DFT results

With HSE, we obtain for Bi2PTe3I3 (P31m, no. 157) a computed bandgap of 1.44 eV.
Calculations on (NO)(PF6) (R3, no. 146) with HSE yield a computed minimum vertical gap between the valence and conduction bands of 4.27 eV.